Calculated properties

Formula  System  Method  Remark  Transition level above valence band of monoclinic HfO2 (0/-2) [eV]  Transition level below conduction band of monoclinic HfO2 (0/-2) [eV]  Transition level above valence band of amorphous SiO2 (0/-2) [eV]  Transition level below conduction band of amorphous SiO2 (0/-2) [eV]
interstitial O near the monoclinic HfO2(001)/amorphous SiO2 interface  5.2 Å into the amorphous SiO2 from interface 2, bonded to 1 O + 2 Si at charge +1, bonded to 2 Si at charge -2  HSE06  one site in one model; the defect moves or rebonds away from this site; not converged with the cell's size; this method missed its lab check  2.42  3.26  3.02  4.45